Calculated properties

Ti₂BN (Cmcm, no. 63) | PBEsol, Reuss's bound at 300 K | Reuss bulk modulus at 300 K by PBEsol 234 GPa
Ti3Al2C4 (R-3m) | r²SCAN | formation energy -0.61 eV per atom